tetragonal yttrium oxyfluoride in P4/nmm was studied in r2SCAN+D3(BJ), where its mean electronic relative permittivity equals 3.213, its long-wavelength refractive index (mean over directions) equals 1.793 and its birefringence (extraordinary less ordinary index) equals -0.122. In the lab, it shows a refractive index of 1.728 (tetragonal, at 589 nm, middle principal value).

Within evGW0@r2SCAN, TlPbRbBr$_{6}$ in P312 is found to have a calculated band gap of 3.62 eV.

Within r²SCAN, CsZnSbCl6 in P312 is found to have a mean electronic relative permittivity of 2.971, a long-wavelength refractive index (mean over directions) of 1.724 and a birefringence (extraordinary less ordinary index) of -0.188.

Within HSE, AgTi$_{3}$N$_{2}$ in P6$_{3}$/mmc (remark: doubtful: it includes the strain energy of another functional's geometry) is found to have an energy of formation of -1.26 eV/atom.

FeSi in Pm-3m (+3% biaxial strain in the (001) plane, other dimensions held) was studied in r²SCAN, where its energy relative to the unstrained cell equals 34.50 meV/atom and its mean in-plane stress, positive in tension equals 16.95 GPa.

CdBaPH in P6$_{3}$mc was studied in mBJ, where its hole mass (harmonic mean over directions) equals 0.404 m_e.

Pb5SSeTe3 in R3m, rhombohedral was studied in MS1, where its energy of formation equals -0.41 eV/atom.

Within PET-OMat-S (machine-learned potential), WSiGe in P3212 (on the lattice of TaSiGe) (remark: without LO-TO splitting) is found to have a top optical phonon of 331 cm-1.

Within mBEEF, SrGaAlTe2S2 in Pnc2 is found to have a hole mass (harmonic mean over directions) of 1.137 m_e and an energy of mixing from SrGaAlTe4 and SrGaAlS4 in the P4/nbm structure of 48.33 meV/atom.

Cd$_{2}$GeSiAs$_{4}$ in I$\bar{4}$ was studied in GGA-PBEsol, where its shear modulus (Hill average) equals 30.53 GPa, its Young's modulus (Hill average) equals 78.94 GPa, its elastic constant C11 equals 94.24 GPa, its elastic constant C12 equals 48.72 GPa and its elastic constant C13 equals 50.89 GPa.

bismuth sodium titanate (NaBiTi$_{2}$O$_{6}$) in P4mm was studied in DFT-LDA (remark: doubtful: it relaxed to a cell whose proportions differ from the given one's by over 8%), where its volume equals 11.7 Å³/atom.

Within r²SCAN, magnesium pyrovanadate (Mg$_{2}$V$_{2}$O$_{7}$) in P$\bar{1}$ (biaxially strained by -3% in the (010) plane, cell otherwise fixed) is found to have a mean distance to the nearest neighbour of 1.747 Å, a shortest distance from O to its first shell of neighbours of 1.631 Å and a longest distance from O to its first shell of neighbours of 1.805 Å.